First-principles data

Compound; Space group; Case; Functional; Remark; Result
ZrNbMn2B8; P2/m; double counting: fixed, bands: r2scan, kelvin: 600; r2SCAN+DMFT at 600 K with a fixed double counting; -; magnetic-ion share of the DMFT DOS at the gap edge where that share is smaller (0 if gapless or if a wide band sets the gap) 0.00 %
Cu₂Ni₅O₈; I4/m; -; r2SCAN+U; -; incompressibility 178 GPa
PbNiO₃ (lead nickelate); Fd3̄m; (311) slab; r2SCAN meta-GGA; perhaps lowered by a distortion; surface formation energy 0.1 J m⁻²
Ba3Bi2Se6; C2/m; no spin; r2SCAN meta-GGA; -; volume 34 Å3/atom
Bi₂Zn₂Mn₃In₄Te₈; P3̄m1; -; r2SCAN+rVV10; -; "largest atomic magnetic moment 4.46 μB; volume magnetization μ0M 0.00 T; absolute value of the spin polarization at EF 0.00 %; energy gain of the FM state over the most stable alternative spin configuration -65 meV per magnetic atom"
Ta4NiH5; F222; -; r2SCAN meta-GGA; -; volume 10 Å3/atom
ThBe₂C₂; I4/mcm; -; r2SCAN meta-GGA; -; E_f -0.3 eV atom⁻¹
tetragonal tungsten bronze Sr₃Nb₅O₁₅; -; -; r2SCAN meta-GGA; -; "ρ_calc 5.24 g/cm³; decomposition energy ΔEd (compound minus competing phases) 31 meV atom⁻¹; cohesive energy per atom 6.58 eV atom⁻¹; density of states at the Fermi energy 0.11 per eV per atom"